First-principles data

| Formula | Symmetry | System | Method | Result |
|---|---|---|---|---|
| MgZr2 | R-3m | - | r2SCAN | volume 23.5 Å³/atom |
| NiAs-type LaI | - | - | r2SCAN | magnetic moment 0.00 μB/atom |
| La2I2Cl | R-3m | - | r2SCAN+rVV10 | exfoliation energy 14.12 meV/Å² |
| HgCd4Se5(11-21) surface | P3m1 | - | r2SCAN+rVV10 | surface energy 0.44 J/m2 |
| Y4Ag3In | R-3m | - | r2SCAN | formation energy -0.41 eV/atom |
| Ca4Ag3Sn | Pm | - | r2SCAN | volume 27.6 Å³/atom |
| GGG (Gd3Ga5O12) | - | ion: Cu, by: interstitial, directions: 1 | a search for hops corrected in HSE06 (with a learned potential, which alone relaxed some or all structures) | migration barrier for interstitial Cu along the easiest path, by HSE06 0.221 eV |
| CdZnTe2(102) surface | I-42d | - | r2SCAN+rVV10 | surface energy 0.40 J/m2 |
| Zr8GeSi7O32 | I-4 | - | PBE0 | magnetic moment 0.00 μB/atom |
| La2SnTe | C2/c | - | r2SCAN+rVV10 | elongation of the equilibrium shape 1; flatness of the equilibrium shape 1; share of the equilibrium shape on its main form of face 66 %; mean surface energy of the equilibrium shape 0.684 J/m²; formation energy of a 5 nm particle -1.208 eV per atom; sphericity of the equilibrium shape 0.81 |
| Ge3Te2S | P-3m1 | - | r2SCAN+rVV10 | bulk modulus 59 GPa |
| Pt5Ge2 | C2/c | - | r2SCAN | density 16.40 g/cm³; energy above competing phases 3 meV/atom; cohesive energy 5.53 eV/atom; states at Fermi level 0.47 per eV per atom |